Calculated properties

Within CCSD(T)//ωB97X-D3(BJ), the gas-phase electron-impact dissociative ionization MoH2Cl2 + e⁻ → H⁺ + MoHCl2 + 2e⁻ (remark: not checked against measurements) is found to have a thermochemical onset at 0 K of 16.09 eV. the gas-phase dissociative electron attachment e⁻ + Me2O → OCH3 + CH3⁻ (parent molecule: dimethyl ether) was studied in CCSD(T)//ωB97X-D3(BJ) (remark: not checked against measurements), where its thermochemical onset at 0 K equals 3.47 eV. Within r2SCAN-D4//ωB97X-D3(BJ), electron ionization of gaseous MoF5(OH) with neutral loss of MoF5 to leave OH⁺ and 2 free electrons (remark: not checked against measurements) is found to have a thermochemical onset at 0 K of 16.16 eV. the gas-phase dissociative electron attachment e⁻ + BMe(NMe2) → BMe + NMe2⁻ was studied in PBE0-D3(BJ)//ωB97X-D3(BJ) (remark: not checked against measurements), where its thermochemical onset at 0 K equals 3.93 eV. Within r2SCAN-D4//ωB97X-D3(BJ), the gas-phase dissociative electron attachment e⁻ + IrCp(CO)(PMe3) → Ir(CO)(PMe3)⁻ + Cp (remark: not checked against measurements) is found to have a thermochemical onset at 0 K of 2.87 eV. Within PBE0-D3(BJ)//ωB97X-D3(BJ), the gas-phase dissociative electron attachment e⁻ + Si2H5(NiPr2) → SiH3SiHN(CH(CH3)2)2⁻ + H (parent molecule: (diisopropylamino)disilane) (remark: not checked against measurements) is found to have a thermochemical onset at 0 K of 2.05 eV. Within PBE0-D3(BJ)//ωB97X-D3(BJ), the gas-phase dissociative electron attachment e⁻ + Rh(acac)(chd) → Rh(chd)⁻ + acac (acac: acetylacetonato, chd: 1,3-cyclohexadiene) (remark: not checked against measurements) is found to have a thermochemical onset at 0 K of 3.99 eV. Within B2GP-PLYP-D3(BJ)//ωB97X-D3(BJ), the gas-phase electron-impact dissociative ionization e + ZrCl2(OH)2 → ZrCl2(OH)⁺ + OH + 2e (remark: not checked against measurements) is found to have a thermochemical onset at 0 K of 12.80 eV.